Simulation summary

Q: What does r2SCAN+rVV10 give for the 8-cation-layer unsupported (010) slab of polar Pmn2_1 HfO2 (Miller indices referred to a 3.4 × 5.1 × 3.8 Å cell, clean surface) (remark: not checked against measurements; it may have no barrier to the lower form; only metastable)?
A: The eff. coordination no., cation layer 1 from the surface, avg. of both faces is 5.05, the eff. coordination no., cation layer 2 from the surface, avg. of both faces is 6.15, the eff. coordination no., cation layer 3 from the surface, avg. of both faces is 6.55 and the eff. coordination no., cation layer 4 from the surface, avg. of both faces is 6.6.

Q: What does r2SCAN+rVV10 give for an unsupported 8-cation-layer (110) slab cleaved from ferroelectric o-Hf0.5Zr0.5O2 (Pca21) (spontaneous polarization along c, Hf and Zr on alternating atomic planes, 2:1 F-for-O exchange, 1 O replaced per 37 Å² of each surface) (remark: not checked against measurements)?
A: The eff. coordination no., cation layer 1 from the surface, avg. of both faces is 5.8, the eff. coordination no., cation layer 2 from the surface, avg. of both faces is 6.5, the eff. coordination no., cation layer 3 from the surface, avg. of both faces is 6.8 and the eff. coordination no., cation layer 4 from the surface, avg. of both faces is 6.75.

Q: What does r2SCAN+rVV10 give for a free-standing (100) film of 8 cation layers cut from polar orthorhombic (Pca21) ZrO2 (polar axis c, with 2 × (O replaced by 2 F) on each face per 26 Å² cell) (remark: not checked against measurements)?
A: The eff. coordination no., cation layer 1 from the surface, avg. of both faces is 6.5, the eff. coordination no., cation layer 2 from the surface, avg. of both faces is 6.8, the eff. coordination no., cation layer 3 from the surface, avg. of both faces is 6.8 and the eff. coordination no., cation layer 4 from the surface, avg. of both faces is 6.8.